DFT results

We ran LAK ΔSCF on r2SCAN geometries on an N atom (bonded to 6 Ti at 2.10 to 2.12 Å; 4.3 Å into the electrode from the electrode's outer plane) in a stack of amorphous ZrO2 capacitor with TiN(001) electrodes and 5.2 excess O atoms per nm² (remark: atoms' shifts narrowly missed their lab check; one small model of the interface) and found that its N 1s BE (vs. EF, calibrated to one measured line) is 397.22 eV and its XPS binding-energy shift of N 1s referenced to the average line in the electrode's interior is -0.01 eV.
When an N atom (bonded to 3 Si, and to Si of the surface) of intact adsorbed trisilylamine on dried non-crystalline SiO2 with strained, surface-exposed Si and free OH at an areal density of 1.4 nm⁻² (surface concentration Γ = 0.69 nm⁻²) is calculated with HSE06 ΔSCF on r2SCAN+rVV10 geometries (remark: its lab check passed, but had no case like this; one small patch, and a learned potential made the glass; the surface is metastable, as it has a lower form; at best metastable, as a reacted form is lower), the binding energy Eb of the nitrogen 1s level with respect to the vacuum level of the surface without adsorbates (calibrated to one measured line) is 405.42 eV.
We ran PBEsol ΔSCF on r2SCAN+rVV10 geometries on an N atom (in C2H6N; bonded to 2 C, and to Ga of the surface) of reacted Ti(NMe2)4 (split into C6H18N3Ti (on O and Zn) and C2H6N (on Ga)) on bare amorphous InGaZnO4 (coverage 0.86 per nm²) (remark: its lab check passed, but had no case like this; one small patch, and a learned potential made the glass; other products may be lower) and found that its binding energy Eb of the nitrogen 1s level with respect to the vacuum level of the surface without adsorbates (calibrated to one measured line) is 403.78 eV.
We ran PBEsol ΔSCF on r2SCAN+rVV10 geometries on an N atom (bonded to 2 C and Si; accepting an H bond from O) of intact adsorbed SiMe2(NMe2)2 on OH-terminated m-HfO2(-111) (terminal OH: 2.3 nm⁻², bridging OH: 2.3 nm⁻²) (surface concentration Γ = 0.76 nm⁻²) (remark: its lab check passed, but had no case like this) and found that its binding energy Eb of the nitrogen 1s level with respect to the vacuum level of the surface without adsorbates (calibrated to one measured line) is 403.93 eV.
We ran r2SCAN ΔSCF on r2SCAN+rVV10 geometries on an N atom (bonded to 2 C and Zr, and to Mo of the surface) of intact adsorbed Zr(NMe2)4 on Mo(110)-(2×1) with 0.5 ML of O in threefold hollow sites (surface concentration Γ = 0.89 nm⁻²) (remark: its lab check passed, but had no case like this; partly dissociated, with a bond stretched by over 18%) and found that its N 1s BE (vs. EF, one-point calibration to experiment) is 398.14 eV.
We ran PBEsol ΔSCF on r2SCAN+rVV10 geometries on an N atom (in F4H2NW; bonded to 2 H and W) of the adsorbed product of the step N-WF5* + NH3 → N-WF4(NH2)* + HF (earlier: WF6 binds at N-H and loses F as HF) on β-Si3N4 (0001) with surface densities of 6.0 nm⁻² for NH2 and 6.0 nm⁻² for NH (surface concentration Γ = 0.67 nm⁻²) (remark: its lab check passed, but had no case like this; the product may have lower forms) and found that its binding energy Eb of the nitrogen 1s level with respect to the vacuum level of the surface without adsorbates (calibrated to one measured line) is 402.10 eV and its ΔBE(N 1s) vs. the substrate peak is 1.55 eV.
When an N atom (bonded to 6 Ta at 2.17 to 2.30 Å; 3.1 Å from the defect's centre; 2.2 Å into the electrode from the electrode's outer plane) at an N vacancy (4.4 Å into the electrode from the electrode's outer plane) in a stack of amorphous HfO2 between TaN(001) electrodes with 4.8 more O per nm² is calculated with PBEsol ΔSCF on r2SCAN geometries (remark: atoms' shifts narrowly missed their lab check; one small model of the interface; the stack has a lower, rebuilt form), the N 1s BE (vs. EF, calibrated to one measured line) is 398.36 eV, the ΔEB(N 1s) relative to the electrode-interior average without the defect is 0.06 eV, the ΔE_init(N 1s) relative to the mean binding energy inside the electrode of the defect-free cell is 0.04 eV and the final-state contribution to the N 1s core-level shift relative to the mean line inside the electrode without the defect is 0.02 eV.
When an N atom (bonded to 2 C and Si) of gaseous (di-sec-butylamino)silane (SiH3(NsBu2)) (isolated gas-phase molecule) is calculated with RPBE ΔSCF on r2SCAN+rVV10 geometries, the binding energy Eb of the nitrogen 1s level with respect to the vacuum level on a scale anchored to one measured peak is 403.51 eV and the N 1s binding energy shift relative to N bonded to 3 H in gas-phase NH3 is -2.01 eV.
We ran RPBE ΔSCF on r2SCAN+rVV10 geometries on an N atom (bonded to 2 C, and to Ti of the surface) of intact adsorbed pyridine on bare TiN(100) surface (surface concentration Γ = 0.86 nm⁻²) (remark: its lab check passed, but had no case like this) and found that its N 1s BE (vs. EF, one-point calibration to experiment) is 397.84 eV and its ΔBE(N 1s) vs. the substrate peak is 0.62 eV.
We ran r2SCAN ΔSCF on r2SCAN+rVV10 geometries on an N atom (in C3H9AlN; bonded to 3 C and Al) of reacted AlH3(NMe3) (split into C3H9AlN (on Ir) and 3 × H (on Ir)) on bare Ir(111) (coverage 0.98 per nm²) (remark: its lab check passed, but had no case like this; other products may be lower; the hole is probably overscreened in this small cell) and found that its N 1s BE (vs. EF, one-point calibration to experiment) is 402.40 eV.
When an N atom (in C6H18N3Si; bonded to 2 C and Si) of reacted SiH(NMe2)3 (split into C6H18N3Si (on Co and Si) and H (on Co)) on CoSi2(111) (bare, Si-Co-Si termination) (surface concentration Γ = 0.91 nm⁻²) is calculated with RPBE ΔSCF on r2SCAN+rVV10 geometries (remark: its lab check passed, but had no case like this; other products may be lower; the hole is probably overscreened in this small cell), the N 1s BE (vs. EF, one-point calibration to experiment) is 398.98 eV.
When an N atom (in C2H6NSi; bonded to 2 C and Si) of reacted SiH3(NMe2) (split into C2H7NSi (on Ru) and 2 × H (on Ru)) on Ru(0001) slab with an ordered (2×2) overlayer of O adatoms in threefold hcp positions (¼ monolayer) (surface concentration Γ = 0.99 nm⁻²) is calculated with PBEsol ΔSCF on r2SCAN+rVV10 geometries (remark: its lab check passed, but had no case like this; other products may be lower), the N 1s BE (vs. EF, one-point calibration to experiment) is 398.75 eV.
When an N atom (in C12H30HfN3; bonded to 2 C and Hf; one of 3 alike) of the adsorbed product of the step O-H* + Hf(NEt2)4 → O-Hf(NEt2)3* + HNEt2 on hydroxylated alpha-phase Al2O3 (0001) with 15.3 × 10¹⁴ bridging OH groups per cm² (surface concentration Γ = 0.73 nm⁻²) is calculated with HSE06 ΔSCF on r2SCAN+rVV10 geometries (remark: its lab check passed, but had no case like this; the product may have lower forms), the binding energy Eb of the nitrogen 1s level with respect to the vacuum level of the surface without adsorbates (calibrated to one measured line) is 401.11 eV.
We ran HSE06 ΔSCF on r2SCAN+rVV10 geometries on an N atom (in C2H6N; bonded to 2 C, and to 2 Ga of the surface) of the adsorbed product of the step SiMe3(NMe2) → SiMe3* + NMe2* on bare β-Ga2O3(010) (coverage 0.73 per nm²) (remark: its lab check passed, but had no case like this; the surface is metastable, as it has a lower form; the product may have lower forms) and found that its binding energy Eb of the nitrogen 1s level with respect to the vacuum level of the surface without adsorbates (calibrated to one measured line) is 404.97 eV.
When a surface N atom (bonded to 3 H and Al; donating an H bond to F, donating 3 H bonds to N; level with the adsorbate-free surface's top heavy atom) beside reacted XeF2 (split into Xe (with no bond to the surface), F (with no bond to the surface) and F (on Al)) on AlN(0001) with NH3 adsorbed on a quarter of the first-layer Al atoms and NH2 on all the others (surface concentration Γ = 1.00 nm⁻²) is calculated with HSE06 ΔSCF on r2SCAN+rVV10 geometries (remark: its lab check passed, but had no case like this; the slab has an unscreened polarization field; the slab's own field lowers the top's lines by roughly 0.55 eV against the substrate's; other products may be lower), the binding energy Eb of the nitrogen 1s level with respect to the vacuum level of the surface without adsorbates (calibrated to one measured line) is 402.61 eV and the ΔBE(N 1s) vs. the substrate peak is 1.85 eV.
We ran PBEsol ΔSCF on r2SCAN+rVV10 geometries on an N atom (in C10H24MoN3; bonded to C and Mo; one of 2 alike) of the adsorbed product of the step Si-H* + Mo(NtBu)2(NMe2)2 → Si-Mo(NtBu)2(NMe2)* + HNMe2 on Si(100)-(2×1), with one H on each dimer atom (coverage 0.85 per nm²) (remark: its lab check passed, but had no case like this; the product may have lower forms) and found that its binding energy Eb of the nitrogen 1s level with respect to the vacuum level of the surface without adsorbates (calibrated to one measured line) is 402.04 eV.
We ran PBEsol ΔSCF on r2SCAN+rVV10 geometries on an N atom (bonded to 2 Ru and Al of the surface) of reacted NO (split into N (on Al and Ru) and O (on Al and Ru)) on bare RuAl(110) surface (surface concentration Γ = 1.00 nm⁻²) (remark: its lab check passed, but had no case like this; other products may be lower) and found that its N 1s BE (vs. EF, one-point calibration to experiment) is 397.19 eV.
We ran RPBE ΔSCF on r2SCAN+rVV10 geometries on an N atom (bonded to 2 C and Si) of gaseous (dimethylamino)silane (SiH3(NMe2)) (isolated gas-phase molecule) and found that its binding energy Eb of the nitrogen 1s level with respect to the vacuum level on a scale anchored to one measured peak is 404.31 eV and its N 1s binding energy shift relative to N bonded to 3 H in gas-phase NH3 is -1.21 eV.
We ran HSE06 ΔSCF on r2SCAN+rVV10 geometries on an N atom (bonded to 2 C and Ti, and to Mg of the surface; N-C 1.46 Å, N-Ti 2.05 Å, N-surface Mg 2.32 Å; one of 2 alike) of intact adsorbed Ti(NMe2)4 on bare MgO(100) surface (surface concentration Γ = 0.71 nm⁻²) (remark: its lab check passed, but had no case like this) and found that its binding energy Eb of the nitrogen 1s level with respect to the vacuum level of the surface without adsorbates (calibrated to one measured line) is 402.41 eV.
We ran HSE06 ΔSCF on r2SCAN+rVV10 geometries on an N atom (bonded to C) of gaseous acetonitrile (MeCN) (isolated gas-phase molecule) and found that its binding energy Eb of the nitrogen 1s level with respect to the vacuum level on a scale anchored to one measured peak is 405.42 eV and its N 1s binding energy shift relative to N bonded to 3 H in gas-phase NH3 is -0.10 eV.
When an N atom (bonded to 3 C and In) of gaseous (3-dimethylaminopropyl)dimethylindium (InMe2(dmp)) (isolated gas-phase molecule) is calculated with PBEsol ΔSCF on r2SCAN+rVV10 geometries (remark: its lab check passed, but lacked some of these elements), the binding energy Eb of the nitrogen 1s level with respect to the vacuum level on a scale anchored to one measured peak is 405.63 eV and the N 1s binding energy shift relative to N bonded to 3 H in gas-phase NH3 is 0.11 eV.
We ran r2SCAN ΔSCF on r2SCAN+rVV10 geometries on an N atom (in NH2; bonded to 2 H, and to 2 Rh of the surface; one of 2 alike) of the adsorbed product of the step N2H4 → NH2* + NH2* (N2H4 dissociates at its N-N bond) on Rh(111) (clean surface) (surface concentration Γ = 1.01 nm⁻²) (remark: the product may have lower forms) and found that its N 1s BE (vs. EF, one-point calibration to experiment) is 398.04 eV.
When an N atom (in C6H18HfN3; bonded to 2 C and Hf, and to La of the surface) of the adsorbed product of the step Hf(NMe2)4 → Hf(NMe2)3* + NMe2* on La2O3(0001) (hexagonal phase, clean surface) (surface concentration Γ = 0.83 nm⁻²) is calculated with PBEsol ΔSCF on r2SCAN+rVV10 geometries (remark: its lab check passed, but had no case like this; the product may have lower forms; a little less sure, as it converged slowly), the binding energy Eb of the nitrogen 1s level with respect to the vacuum level of the surface without adsorbates (calibrated to one measured line) is 402.22 eV.
We ran HSE06 ΔSCF on r2SCAN+rVV10 geometries on an N atom (in C2H6N; bonded to 2 C, and to Ti of the surface) of the adsorbed product of the step SiMe3(NMe2) → SiMe3* + NMe2* on bare rutile TiO2(110) (coverage 0.87 per nm²) (remark: its lab check passed, but had no case like this; the product may have lower forms) and found that its binding energy Eb of the nitrogen 1s level with respect to the vacuum level of the surface without adsorbates (calibrated to one measured line) is 403.55 eV.